Cu2GaAlO2Se2 (C2) / DFT-HSE06 / average volume per atom: 16.9 Å^3/atom